Simulation summary

At the r2SCAN level, a pair made of hydrogen in an interstitial position and substitutional beryllium on the aluminum site in AlAs (charge 0, C3v symmetry, local vibrational mode: the highest of 5, mainly a stretch of As-H) (remark: the neighbours' giving way would lower it by roughly 2%) shows an anharmonic fundamental wavenumber (along this mode alone) of 2061 cm-1, an anharmonic first-overtone wavenumber of 4096 cm-1, an anharmonic fundamental wavenumber (with D in place of H) of 1474 cm-1, an anharmonic H/D wavenumber ratio of 1.398 and an anharmonic change of the wavenumber (from the harmonic one) of -2.4 %.